DFT results

We ran PBEsol on MgZnSe2 in Pmn2_1 and found that its energy relative to the Pmc21 ordering is 0.029 meV per atom.